Simulation summary

When Ga2Al4P5As (Cm) is calculated with PET-MAD-S 1.6 (machine-learned potential), the V/N is 20.8 Å3/atom.
We ran optB86b-vdW on NpAlGa (P6/mmm) (+3.6% (0001) biaxial strain, out-of-plane dimension fixed) and found that its total magnetic moment per atom is 1.23 μB/atom.
When ordered GaAsSe1.5Te1.5 (P2/m) (uniaxial strain ε = -0.5% along [010]) is calculated with DFT (PBEsol), the density of states within about 0.2 eV of the Fermi energy is 0.323 states/eV per atom.
When CBrN (Imm2) is calculated with GLLB-SC, the computed E_gap is 7.66 eV.
We ran DFT (PBEsol) on Ni6AgAuZn4 (I4/mmm) and found that its V/N is 12.1 Å3/atom.
We ran DFT (PBEsol) on MgLi2SnSe4 (I-4) and found that its hole effective mass mh* harmonically averaged over directions is 0.508 m_e.
When InS (Pnnm) (+1.5% uniaxial strain along [001], other dimensions held) is calculated with DFT (PBEsol) (remark: doubtful: it relaxed to a cell whose proportions differ from the given one's by over 8%), the hole effective mass mh* harmonically averaged over directions is 0.327 m_e, the strain energy per atom is 0.833 meV atom⁻¹ and the uniaxial stress (tension positive) is 1.171 GPa.
We ran SevenNet-l3i5 (machine-learned potential) on ordered Sc4CNSe1.5S0.5 (C2/m) (-3% (001) biaxial strain) and found that its strain energy per atom is 20.56 meV atom⁻¹ and its average in-plane stress (tensile positive) is -7.265 GPa.